| Compound | Space group | Case | Theory | Remark | Result |
|---|---|---|---|---|---|
| hexagonal gallium nitride | - | Li-vacancy pair ($\mathrm{Li_{Ga}}$–$\mathrm{Va_{N}}$), charge 0, spin 1/2, about Cs symmetry, nucleus: N with 4 Ga at 1.91 to 1.98 Å, 1.91 Å from the atom with the most spin, mean of 2 alike | DD-PBE0 on HSE06 geometries | this charge is never the stable one | isotropic part of the nitrogen-14 hyperfine tensor 7.23 MHz; nitrogen-14 anisotropic hyperfine parameter (A∥ − a)/2 2.06 MHz; ¹⁴N quadrupole coupling constant e²qQ/h 0.53 MHz; ∫(ρ↑ − ρ↓) dV over the atom's Voronoi cell 0.041 electrons |
| hydroxylated anatase TiO2(001), with 4.7 terminal OH per nm² | - | N atom (in C4H13N2Si; bonded to 2 C and Si; accepting an H bond from O) of the adsorbed product of the step O-H* + SiH(NMe2)3 → O-SiH(NMe2)2* + HNMe2, coverage 0.78 per nm² | r²SCAN+rVV10 | the real surface's full reconstruction is left out; the product may have lower forms | d_N-C 1.47 angstrom; d_N-Si 1.76 angstrom; r(H···A) as hydrogen-bond acceptor from O–H 1.62 angstrom; height z (z = 0 at the top heavy atom of the adsorbate-free surface) 2.0 angstrom |
| gaseous YCl3(py)⁺ | - | doublet, cation of: trichloro(pyridine)yttrium | ωB97X-D3(BJ) | - | minimum center–ligand bond length r(Y–Cl) 2.399 angstrom; longest center-to-ligand Y–Cl distance 2.548 angstrom; distance between the yttrium and nitrogen atoms 2.333 angstrom; narrowest Cl–Y–Cl angle 62 deg; ∠(Cl–Y–Cl)_max 131 deg; smallest Cl–Y–N bond angle 109 deg |
| tantalum nitride | No. 225 | free-standing (110) slab, 0.47 nm thick,, thickness of 3 atomic planes | DFT-r2SCAN | magnetic here, unlike the bulk, perhaps spuriously; functionals differ widely on its moments; another spin state competes | density of states at the Fermi level 0.393 states/(eV atom) |
| gaseous MnCp(CNMe) | - | name: (cyclopentadienyl)(methyl isocyanide)manganese | ωB97M-V//ωB97X-D3(BJ) | not checked against measurements; spin-contaminated | first adiabatic ionization energy 5.07 eV |
| an O vacancy with added N near the interface of amorphous Al2O3 on bixbyite In2O3(001) | - | 2.4 Å into the bixbyite In2O3 from interface 1 | DFT-r2SCAN | one site in one model; a metastable level in HSE06; the defect moves or rebonds away from this site; includes a wider rearrangement of the stack; the same calculation in HSE06 missed its lab check | +3/+2 thermodynamic transition level with respect to the VBM of bixbyite In$_{2}$O$_{3}$ 0.99 eV |
| Ir(CH$_{2}$CHCH$_{2}$)(CH$_{2}$CCH$_{2}$) adsorbed on Si-terminated IrSi(011) (axes b < a < c) precovered with 15.3 Si per nm² | - | surface cell area 1.57 nm² | RPBE//rev-vdW-DF2 | the same calculation in rev-vdW-DF2 missed its lab check on clean surfaces; the surface itself rearranges; the layer is metastable; it binds differently on the clean surface | adsorption energy difference from the bare surface (positive if weaker) -0.64 eV |
| Zn$_{2}$SnO$_{4}$ (P$_{4122}$), with 6.25% of Zn replaced by Ti (1.5 × 10^21 cm^-3) | - | charge-neutral periodic doping, site bonded to 6 oxygen atoms, cell fixed to the undoped r2SCAN lattice, dopant site symmetry 2, no spin-orbit interaction | HSE06 on r²SCAN geometries | not checked against measurements; the Fermi level is uncertain | E$_{F}$ − E$_{C}$ 1.388 eV |